Calculated properties

Q: What does rev-vdW-DF2 give for SiH2I2 adsorbed on Si-terminated MnP-type RhSi(011) (axes b < a < c) precovered with 4.4 PF3 per nm² (slab cell with a surface area of 1.58 nm²)?
A: The I-Si bond length within the adsorbate is 2.45 Å and the Si-H bond length within the adsorbate is 1.49 Å.